At the DLPNO-CCSD(T)/CBS//B3LYP-D4 plus ωB97M-V/SMD solvation level, the aqueous cleavage of the Si-O bond of Si(CH3)2-O in the ring Si(CH3)2O(SiH2O) (a cluster model of a low-k organosilicate) by HF (3 further explicit waters, etchant at 1 mol/L, associative path) (remark: this method missed its lab check; a structure keeps a stray imaginary mode) shows a ΔG‡(TS1) vs. separated reactants (Si–F formation + H transfer, 25 °C) of 43.2 kJ/mol, a Gibbs free energy of the intermediate (adduct) relative to the separated reactants at 25 °C of 31.3 kJ/mol and a G_rel(TS2) at 25 °C (Si–O bond rupture, isolated reactants = 0) of 37.8 kJ/mol.

At the r2SCAN+rVV10 level, a single adatom of Co on Ru(0001) with one quarter of its top-layer sites taken by Zr (remark: not checked against measurements; the added element's arrangement is assumed) shows a lowest hopping diffusion barrier of 0.968 eV.

At the r2SCAN+rVV10 level, the band of the bend of OH bonded to Si (mixed with the Si-O stretch of OH bonded to Si; the higher in wavenumber of 2 such; one mode per cell) at the reacting site after the step O-H* + HfCl4 → O-HfCl3* + HCl on (10-10) surface of α-quartz SiO2 bearing 7.6 vicinal silanols per nm² (supercell cross-section 1.3 nm²) (remark: the product may have lower forms) shows a participation of the named motion in the band of 69 %.

According to DFT (r2SCAN), tetragonal (P42/nmc) ZrO2 with Y on 12.5% of the cation sites and compensating vacancies on 3.12% of the O sites (clamped to the polar phase's (001) plane at -2% biaxial strain, in its own lowest orientation, one quasi-random Zr28Y4O62 cell) (remark: not checked against measurements) has a smallest of the three pseudocubic lattice parameters of 5.010 Å, a median of the three pseudocubic lattice parameters of 5.192 Å and a longest pseudocubic lattice parameter of 5.205 Å.

At the HSE06-D3(BJ)//r2SCAN+rVV10 level, the reaction Ga* + 3 F* + HCOOH(g) → Ga vacancy + GaF2(HCOO)(g) + HF(g) at a top Ga atom (originally bonded to 5 F) on amorphous GaF3 (1.39 nm² cell) (remark: r2SCAN+rVV10 missed its lab check on which materials etch; one site of one small amorphous model) shows an overall reaction energy per removed atom of 2.35 eV.

At the PBEsol ΔSCF on r2SCAN+rVV10 geometries level, a Mo atom (in ClMoO2; bonded to 2 O and Cl, and to As of the surface) of the adsorbed product of the step MoO2Cl2 → MoO2Cl* + Cl* on clean InAs(110) (adsorbed at a surface density of 0.64 × 10¹⁴ per cm²) (remark: not checked against measurements; the product may have lower forms; less sure, as electrons probably drifted into a level that the hole pulls down; less sure for a transition metal in a compound) shows a Mo 3d5/2 CLS (reference: Mo bonded to 2 O and 2 Cl in MoO2Cl2 gas) of -3.96 eV.

At the PBEsol on r2SCAN+rVV10 geometries level, the CoSi2(001)/Pca2_1-Hf0.5Zr0.5O2(001)/CoSi2(001) junction in short circuit with Si termination of both electrodes (8 cation planes thick, ordered alloy, fluorite-type CoSi2 strained to fit the film, abrupt single-domain model, polarization counted from cubic fluorite, with 1/2 F added for each outermost cation at its top interface, at the bottom electrode) (remark: the same calculation in r2SCAN+rVV10 missed its lab check; the electrode is strained by up to 5.1%; an electrode reconstructed; includes any change in the interface's bonding) shows a Φn(P away from electrode) − Φn(P toward electrode) of -0.06 eV.

At the HSE06 on r2SCAN geometries level, an O atom (bonded to 1 In and 3 Zn; 3.29 Å from the defect) at interstitial H (charge +1; as a hydroxyl; nearest metals Zn at 2.4 Å, Ga at 2.4 Å, In at 2.6 Å, In at 2.6 Å and In at 2.7 Å) in amorphous In-Ga-Zn-O (In:Ga:Zn = 1:2:1) (remark: such values missed their lab check; a learned potential made the glass) shows a ¹⁷O quadrupole coupling constant (C_Q) of -2.26 MHz.

At the DFT (r2SCAN) level, migration of the W interstitial in Ta4N3 in I4/mmm, #139 (vacancy-ordered B1 superstructure) shows a net atomic charge of W from Bader analysis, lowest-energy state of -0.20 e, a magnetic moment of W in the lowest-energy state of 0 μ_B, a ground-state relaxation volume of 20.2 Å3, a nearest tungsten-nitrogen separation in the lowest-energy state of 2.28 Å and a nearest tungsten-tantalum separation in the lowest-energy state of 2.38 Å.

At the DFT (r2SCAN) level, an O vacancy with added N near the interface of amorphous Al2O3 on ZnO(11-20) (0.5 Å into the amorphous Al2O3 from interface 1) (remark: one site in one model; the glass itself may hold the carrier; the same calculation in HSE06 missed its lab check) shows a trap energy ET − EV for the 0/-1 transition, with respect to the ZnO valence band of 1.18 eV.

At the DFT (r2SCAN) level, In-site Rh (Rh_In) in zinc blende InP in F-43m, #216 (net magnetization 0 μB (q = +2), 1 μB (q = +1)) (remark: such barriers missed their lab check, and real ones can be far lower) shows a ΔEb for e⁻ capture (Marcus), initial charge state +2 of 1.15 eV, a classical barrier for hole capture at charge state +1 (configuration-coordinate diagram) of 0.01 eV and a Marcus barrier height for hole trapping at the defect with charge +1 of 0.01 eV.

According to ωB97M-V//ωB97X-D3(BJ) (ωB97X-V for some structures), the gas-phase reaction Ru(cymene) + C6H5OH → RuH(OC6H5)(cymene) (second reactant: a molecular model of a phenolic hydroxyl; surface modeled: an oxidised carbon mask, or a resist; cymene: p-cymene) (remark: not checked against measurements; the new group bends back onto the metal, which a surface may not allow) has an enthalpy of reaction at 298 K of -200.8 kJ/mol, a ΔrG(100 °C, 1 bar) of -118.3 kJ/mol, a ΔrG(200 °C, 1 bar) of -95.5 kJ/mol, a ΔrG(300 °C, 1 bar) of -72.8 kJ/mol and a ΔrG(400 °C, 1 bar) of -50.1 kJ/mol.

At the r2SCAN + T-matrix and Boltzmann transport level, Hf-site Er (Er_Hf) in monoclinic HfO2 (-1 charge state, 1 × 10²⁰ defects per cm³, excluding phonon scattering by free carriers) (remark: this method missed its lab check on dopants that give free carriers; the defect's scattering is probably a little low; the host's anharmonic force constants fit less well than usual) shows a mean phonon-defect scattering rate τ⁻¹ at 1.5 THz from the force-constant perturbation VK alone of 0.46 ns⁻¹, a mean phonon-defect scattering rate τ⁻¹ at 2 THz from the force-constant perturbation VK alone of 1.4 ns⁻¹, a mean phonon-defect scattering rate τ⁻¹ at 3 THz from the force-constant perturbation VK alone of 6.9 ns⁻¹, a mean phonon-defect scattering rate τ⁻¹ at 4 THz from the force-constant perturbation VK alone of 15 ns⁻¹, a mean phonon-defect scattering rate τ⁻¹ at 6 THz from the force-constant perturbation VK alone of 23 ns⁻¹ and a mean phonon-defect scattering rate τ⁻¹ at 8 THz from the force-constant perturbation VK alone of 47 ns⁻¹.

According to HSE06 on r2SCAN+rVV10 geometries, nitrogen-doped polar orthorhombic Hf0.5Zr0.5O2 (space group Pca2_1), N on 3.12% of anion sites, compensating V_O on 1.56% of O sites ((001) layer, -2% biaxial strain, one quasi-random Hf16Zr16O61N2 structure, lowest polarization-inversion path found with no constraint on the path, 32 formula units) (remark: not checked against measurements; the path passes a structure below both polar states) has a ferroelectric switching barrier of 41.3 meV per formula unit.

At the r2SCAN on r2SCAN+rVV10 geometries level, the reaction Si-C + HCl → Si-Cl + H-C of one molecule with one Si-C bond in amorphous silicon oxycarbide with 9% C and no H (modelled as Si42C10O64) (at one 1.88 Å bond picked for a low transition state, with the attacked Si bonded to 2 O and 2 C, and the leaving C to 4 Si at angles of 87°, 109° and 139° to the bond) (remark: barely checked against measurements; the glass is a bond-switching model; probably about 0.2 eV too low, to judge by coupled cluster on molecules) shows a transition-state energy relative to the gas-phase molecule and pristine glass of 1.64 eV and an energy barrier relative to the most stable pre-reaction complex at the bond of 1.83 eV.

At the HISS level, the Si-vacancy pair (Si_As–V_As) in zinc blende GaAs (net magnetization 0 μB (q = +2), 1 μB (q = +1)) (remark: one charge is never the lowest (negative U); such values missed their lab check) shows a ΔE_rel at q = +2, initial geometry q = +1 of 0.59 eV, a S (q = +2, from the q = +1 geometry) of 43, a 1D effective phonon energy ħΩ, charge +2, +2/+1 CCD of 14 meV, a ΔE_rel at q = +1, initial geometry q = +2 of 0.34 eV, a S (q = +1, from the q = +2 geometry) of 27 and a 1D effective phonon energy ħΩ, charge +1, +2/+1 CCD of 12 meV.